We ran PBEsol on SrMgInAl2 (Imm2) and found that its electron-phonon resistivity at 300 K is 17 μΩ-cm.

We ran SOGGA on Sn5SSe3Te (I4mm) and found that its mean atomic volume is 26 Å³ per atom.

When CuAgSn8 (C222) is calculated with r2SCAN, the E_f is 0.1 eV/atom.

We ran HSE06 on FeTaO4 (I-4m2) (-3.6% biaxial strain in the (001) plane, other dimensions held) and found that its net magnetization is 0.0 μB/atom.

When Cu5Au (C2/m) is calculated with HSE06, the mean atomic volume is 13 Å³ per atom.

We ran HSE06 on AgIr7 (P4/mmm) and found that its lowest optical-branch frequency at the BZ center (negative for an imaginary mode) is 52.96 cm^-1.

When NaGaO2 (R-3m) is calculated with PBEsol, the calculated bandgap is 3.2 eV.

When SrCuBiTe3 (P21/m) is calculated with SCAN0, the calculated minimum direct band gap is 2.085 eV.

When Ga5AlP3N3 (P3m1) is calculated with PBEsol, the VRH shear modulus G is 55.98 GPa, the aggregate Young's modulus Y (VRH) is 143.8 GPa, the elastic constant C11 is 183.0 GPa, the elastic constant C12 is 70.04 GPa, the elastic constant C13 is 62.64 GPa and the elastic constant C33 is 250.2 GPa.

When Mg4LaY (F-43m) (-1.5% biaxial strain in the (110) plane) is calculated with r2SCAN, the volumetric mass density is 3.381 g/cm^3, the mean NN distance is 3.197 Å, the minimum first-shell distance around Mg is 3.017 Å, the maximum first-shell Mg–neighbour separation r_max is 3.102 Å and the lattice strain perpendicular to the (110) planes is 0.994 %.

We ran optB88-vdW on TaCo3Al2 (P4/mmm) and found that its mean atomic volume is 12 Å³ per atom.

When IrPdNi2Ge2 (P4mm) is calculated with MS1, the mean atomic volume is 13 Å³ per atom.